DFT results

According to LC-ωPBE-D3(BJ)/SMD//B3LYP-D4, the breaking of the Si–N bond by aqueous H3PO4 in a Si(OSiH3)3-NHSiH3 cluster representing silicon oxynitride (associative pathway, 3 additional explicit waters, etchant concentration 1 mol/L) (remark: this method missed its lab check; ωB97M-V's Si-N barriers are far below those from measured etch rates) has an activation free energy at 25 °C (largest rise from the reactants or any earlier minimum) of 52.5 kJ/mol and a log10 of the pseudo-first-order Eyring rate constant per bond in s⁻¹ at 25 °C and 1 mol/L etchant of 3.6.